BaAg2F12 (P-4m2) by PET-MAD-S 1.6+D3(BJ) (machine-learned potential) -> shear modulus (Hill average) 9.30 GPa, Young's modulus (Hill average) 24.59 GPa, elastic constant C11 30.92 GPa, elastic constant C12 20.56 GPa, elastic constant C13 15.73 GPa, elastic constant C33 41.48 GPa